HSE06 on r2SCAN geometries run on low-density a-InGaZnO4 (ρ = 5.53 g/cm³), Ga atom (bonded to 4 O; 3.53 Å from the defect) at an O vacancy (charge +2; the missing O was bonded to 3 In and 1 Zn; nearest metals In at 2.2 Å, In at 2.4 Å, In at 2.8 Å, In at 3.3 Å and Zn at 3.5 Å) (remark: such values missed their lab check; a learned potential made the glass; includes a lasting rearrangement of the glass) finished: gallium-71 quadrupolar coupling C_Q = -14.6 MHz
DFT-HSE06 run on α-quartz SiO2, P_Si–H_i, most stable geometry for each charge state (remark: it may have changed its form; not checked against measurements) finished: ΔE_form (+2% biaxial strain, (001) plane, q = 0) = -17 meV